Simulation summary

According to a mean-field microkinetic model on rev-vdW-DF2 (worse than guessing on published processes), thermal ALD of PtSi on Si-terminated PtSi(011) (axes b < a < c) from Pt(MeCp)(CH3)3, then SiH3CH3 (doses: 10 Pa for 2 s then 100 Pa for 10 s, with 5 s purges) (remark: this model missed its lab check; growth from the precursor alone may be false; the model has no sink for the precursor's carbon, so any that stays limits growth; saturation is unsure, as dense layers rebuild the surface; no growth of PtSi, with solid C favoured; that may be false, as this functional puts deposition too far uphill) has a net Pt growth per cycle (400 °C) of 0.0070 atoms/nm² and a net Si growth per cycle (400 °C) of 0.0070 atoms/nm².